orthorhombic IrSi(101)/cubic RbCl(100) stack | r2SCAN+rVV10 | shortest film–substrate distance: 3.29 Å | dipole-induced potential shift at the interface: 0.86 eV